Calculated properties

When one Cl atom on free-standing graphene with a six-atom hole (one ring) whose 6 rim atoms each carry one H (at the point of landing) is calculated with r2SCAN+rVV10, the distance d from the membrane midplane is 1.77 Å, the net atomic charge of Cl from Bader analysis is -0.72 e, the magnetic moment in the PAW sphere of Cl is 0.00 μB, the smallest separation between the guest chlorine and any hydrogen atom of the host sheet is 2.47 Å, the maximum displacement d_max of any atom in the sheet is 0.10 Å and the net spin magnetic moment μs is 0.00 μ_B. We ran transition-state theory on r2SCAN+rVV10 on the reaction O-H* + MoOCl4 → O-MoOCl3* + HCl at a full inhibitor layer of bis(dimethylamino)dimethylsilane (bound by SiMe2(NMe2)2 + H* → SiC4H12N* + C2H7N; 2.1 per nm²) on amorphous SiO2 with 4.1×10¹⁴ OH/cm² (1.45 nm² supercell, gas pressure 10 Pa) (remark: not checked against measurements; one patch of a glass that a learned potential made; the adsorbed precursor is ionized, so this holds only at about one per cell; the slab has a lower form; with estimated vibrations) and found that its log10(net TOF / s⁻¹) at 250 °C, without competing reactions is -3.4, its log10(net TOF / s⁻¹) at 400 °C, without competing reactions is -2.9 and its log10(net TOF / s⁻¹) at 550 °C, without competing reactions is -2.5. We ran scalar-relativistic PBE0 on the arsenic–rubidium neutral-atom pair in isolation (lowest electronic state found, relative to the separated-atom limit) (remark: not checked against measurements) and found that its interaction energy ΔE_int at 0.3 Å is 7873.8 eV, its interaction energy ΔE_int at 0.35 Å is 5302.5 eV, its interaction energy ΔE_int at 0.4 Å is 3700.5 eV, its interaction energy ΔE_int at 0.45 Å is 2636.5 eV, its interaction energy ΔE_int at 0.5 Å is 1941.3 eV and its interaction energy ΔE_int at 0.6 Å is 1092.5 eV. When the Al-site vacancy at the Sc-terminated surface of the CsCl-type ScAl(111) slab (most stable termination, unreconstructed) is calculated with PBEsol (remark: not checked against measurements; this ideal face wouldn't be stable in equilibrium), the effective formation energy E_f,eff at T = 300 °C, referenced to the stoichiometric bulk is 1.11 eV. When a Ga atom (bonded to 4 O; 3.01 Å from the defect) at an O vacancy (charge +2; the missing O was bonded to 1 In and 2 Ga; nearest metals In at 2.0 Å, Ga at 2.7 Å, Ga at 3.0 Å, Ga at 3.2 Å and Ga at 3.7 Å) in amorphous InGaZnO4 of low density (4.75 g/cm³) is calculated with LAK on r2SCAN geometries (remark: such values missed their lab check; a learned potential made the glass; includes a lasting rearrangement of the glass), the nuclear quadrupole coupling constant C_Q of ⁷¹Ga is 27.8 MHz. When a surface Sn atom (bonded to F and 5 O; 1.9 Å below the surface's top heavy atom; one of 6 alike) of fluorinated (110) surface of rutile SnO2 with 4.7 terminal and 4.7 bridging F atoms per nm² is calculated with PBEsol ΔSCF on r2SCAN+rVV10 geometries (remark: its lab check passed, but had no case like this; its calibration, in a metal, may not carry over), the Sn 3d5/2 core ionization energy (vacuum-level reference, calibrated using one measured peak) is 494.19 eV. When gaseous Nb(NtBu)F2 (name: (tert-butylimido)difluoroniobium) is calculated with ωB97M-V//ωB97X-D3(BJ), the cation energy change on optimisation from the neutral molecule's geometry is -0.40 eV and the E(anion//anion) − E(anion//neutral) is -0.08 eV. We ran LAK ΔSCF on r2SCAN geometries on an O atom (neighbours Zn at 1.99 Å (which has 4 O), In at 2.16 Å (5 O), In at 2.17 Å (6 O), In at 2.46 Å (3 O); 2.4 Å from the defect) at an O vacancy (charge 0; the missing O was bonded to 3 In and 1 Ga; nearest metals In at 1.4 Å, Ga at 2.1 Å, In at 2.3 Å, In at 2.6 Å and Zn at 3.3 Å) in In-Ga-Zn oxide (amorphous, 3:2:1 metal atomic ratio) (remark: not checked against measurements; a learned potential made the glass; it may ionize in a larger cell) and found that its O 1s core-level shift (CLS) from the mean O binding energy in the pristine film is 0.05 eV. When Sc7Cl10 in #12 is calculated with r2SCAN+rVV10//rev-vdW-DF2 (remark: not checked against measurements; has imaginary modes; open d shells are described poorly without a U; counts from a magnetic state of an element, which rev-vdW-DF2 finds nonmagnetic), the ΔGf(200 °C) from Sc(s) and Cl2(g, 1 bar), harmonic approximation is -1.800 eV atom⁻¹, the ΔGf(300 °C) from Sc(s) and Cl2(g, 1 bar), harmonic approximation is -1.753 eV atom⁻¹ and the ΔGf(400 °C) from Sc(s) and Cl2(g, 1 bar), harmonic approximation is -1.707 eV atom⁻¹. When the reaction Mo(EtCp)2* → Mo(cyclo[C(CH2CH2)CHCHCHCH])(EtCp)* + H* on Mo(110) is calculated with harmonic transition-state theory on rev-vdW-DF2 (remark: this method missed its lab check on barriers), the log10 of the forward rate constant in s⁻¹ at 200 °C is 6.2, the log10 of the forward rate constant in s⁻¹ at 300 °C is 7.3, the log10 of the forward rate constant in s⁻¹ at 400 °C is 8.1 and the log10 of the backward rate constant in site⁻¹ s⁻¹ at 300 °C and unit coverages is 2.9. We ran CCSD(T)//ωB97X-D3(BJ) on electron-impact ion-pair formation of Be⁺ and Br⁻ from gas-phase BeBr (remark: not checked against measurements) and found that its thermochemical onset at 0 K is 9.10 eV. When the gas-phase dissociative electron attachment e⁻ + Si(tBu)Cl2 → Si(tBu)Cl⁻ + Cl is calculated with B2GP-PLYP-D3(BJ)//ωB97X-D3(BJ) (remark: not checked against measurements), the thermochemical onset at 0 K is 2.48 eV.